## CoCu3Ti4 (I4mm), under biaxial strain of -0.8% in the (001) plane
r2SCAN meta-GGA results
ε⊥ (normal to the (001) plane): 1.141 %

## Al4HgP4Te (R3m)
MACE-MPA-0 (machine-learned potential) results
volume: 23 A^3/atom

## BaCaHf2O6 (P4/mmm)
LC-ωPBE results
calculated minimum direct band gap: 10.84 eV

## Cs2SiZn (Cmcm), under biaxial strain of -1% in the (001) plane
DFT (PBEsol) results
remark: doubtful
electron effective mass m*: 0.39 m₀

## BaIn4IrRh2 (R-3m), under biaxial strain of +4.5% in the (11-20) plane
DFT (PBEsol) results
DOS near EF (about ±0.2 eV): 0.566 states/eV per atom
energy difference ΔE with respect to the unstrained lattice: 32.47 meV per atom
half-trace of the in-plane stress tensor (compression negative): 4.641 GPa

## FeHf2N (P63/mmc)
TM results
total magnetic moment per atom: 0.2 μB/atom

## N3Nb2Ta (I4/mmm)
PET-OMat-S (machine-learned potential) results
formation energy from the elements: -0.9 eV/atom

## Nb6Ti7 (R-3m)
PET-OMat-S (machine-learned potential) results
elastic stiffness coefficient c44: 35.27 GPa
ν_VRH: 0.368
longitudinal sound speed in the polycrystalline material: 5.241 km/s
vt (polycrystal): 2.392 km/s
elastic-constant Debye temperature TD: 307.9 K

## Co2FeAl4 (I4mm)
vdW-DF-cx results
total magnetic moment per atom: 0.4 μB/atom

## Co6GeNi (P-6m2), under biaxial strain of +1.5% in the (0001) plane
DFT (PBEsol) results
DOS near EF (about ±0.2 eV): 1.138 states/eV per atom
spin polarization P close to the Fermi level: -70.27 %
highest spin moment of any atom: 1.495 μ_B
energy difference ΔE with respect to the unstrained lattice: 6.685 meV per atom
half-trace of the in-plane stress tensor (compression negative): 6.353 GPa

## Ba2GeMg2Si (Pmc21)
r2SCAN meta-GGA results
volume: 28 A^3/atom

## GaInTe3 (P63/mmc)
DFT (PBEsol) results
volume: 31 A^3/atom